Computed values

| Crystal | Symmetry | Method | Result |
|---|---|---|---|
| tetragonal SrAu2ZnSi | I-4m2 | DFT-r2SCAN | density of states at the Fermi level with spin-orbit coupling 0.35 per eV per atom |
| AgAlSe2 | R-3m | DFT-r2SCAN | formation enthalpy -0.64 eV atom⁻¹ |
| monoclinic Bi2SeSI2 | Pm | DFT-HSE06 | theoretical electronic band gap 1.99 eV |
| CsRbNaP | P-3m1 | r2SCAN+rVV10 | ⟨q_Bader⟩(Cs) 0.60 e; ⟨q_Bader⟩(Rb) 0.66 e; ⟨q_Bader⟩(Na) 0.76 e; ⟨q_Bader⟩(P) -2.02 e |